| Crystal | Space group | Case | Method | Calculated energy band gap [eV] | lab value |
|---|---|---|---|---|---|
| Zr3N | R-3c, no. 167 | -0.75% (0001) biaxial strain | LDA (VWN) | 0.0 | - |
| HfTiNbN3 | P-3m1, no. 164 | - | PBEsol | 0.0 | - |
| Sc3GaN4 | R-3m | - | TPSS | 0.5 | - |
| ZrS2 | P42/nmc, no. 137 | - | PBEsol | 0.7 | ZrS2 (phase not stated): band gap 1.7 eV (bulk) |
| Hf2TiO6 | P-3m1, no. 164 | - | r2SCAN | 2.3 | - |
| GaB5N5Sb | P3m1, no. 156 | - | r²SCAN+rVV10 | 0.0 | - |
| Mg2SnBr6 | - | free-standing 2D crystal, -1.5% in-plane biaxial strain | HSE06@PBE | 3.7 | - |
| Ca2PbSnF8 | P4mm, no. 99 | - | HSE06@PBE | 4.2 | - |
| In2GaAlN4 | Pm | - | GW (G0W0@PBE) | 1.1 | - |
| ScY2AlN4 | P4mm, no. 99 | - | TPSS | 0.3 | - |
| zincblende SiSn | - | - | r2SCAN | 0.8 | - |
| altaite (PbTe) | - | - | WC | 0.8 | band gap 0.3 eV (298 K) |
| GaBN2 | R3m | - | GW (G0W0@PBE) | 4.1 | - |
| SnSi4C5 | I-4m2, no. 119 | +3.6% shear deformation between [100] and [001] | GFN1-xTB (tight binding) | 1.7 | - |
| In2Ga3AlAs6 | P1 | -2.4% biaxial strain in the (001) plane | mBJ | 1.2 | - |
| Ga3PAs2 | P3m1 | - | GW (G0W0@PBE) | 1.3 | - |
| Sr4ICl7 | Pm, no. 6 | - | HSE06@PBE | 5.4 | - |
| Pb3Zr2O7 | I4/mmm, no. 139 | - | PBE | 2.1 | - |
| CrMo3O12 | Pm | - | HSE06 | 2.3 | - |
| BaCaZr2O6 | P4/mmm, no. 123 | - | HSE06+D3(BJ) | 4.7 | - |
| GaAlPAs | Pmm2, no. 25 | - | GW (G0W0@PBE) | 1.8 | - |
| Li4YVO6 | C2 | - | PBE | 1.8 | - |
| InGa3Al2Sb6 | Cm, no. 8 | -2.4% [010] uniaxial strain, lateral dimensions fixed | HSE06@PBE | 0.9 | - |
| Pb2ScTaO6 | P4/mmm | on the lattice of Ba2ScTaO6 | HSE03 | 3.0 | - |
| Al2PAs | R3m | at 2 GPa | GW (G0W0@PBE) | 2.1 | - |
| CaMn2Sb2 | P-3m1, no. 164 | - | BLYP | 0.2 | - |
| MgO | - | uniaxial [111] strain of +3% | GW (G0W0@LDA) | 7.1 | unstrained MgO (Fm-3m): band gap 7.6 eV |
| CrBr2 | P42/mnm, no. 136 | 3 GPa | LDA | 0.0 | - |
| NaNO2 | Imm2, no. 44 | - | GW (G0W0@PBE) | 6.6 | optical gap 3.14 eV (single crystal, 298 K, approximate, optical absorption edge) |
| La2Zr2O7 | Fd-3m | +3% uniaxial strain along [001] | HSE06 | 5.5 | - |
| In3AlSb3As | Pm, no. 6 | uniaxial [010] strain of +2.4% | PBE+D3(BJ) | 0.0 | - |
| gaspéite (NiCO3) | - | +0.5% (0001) biaxial strain | mBJ | 5.3 | - |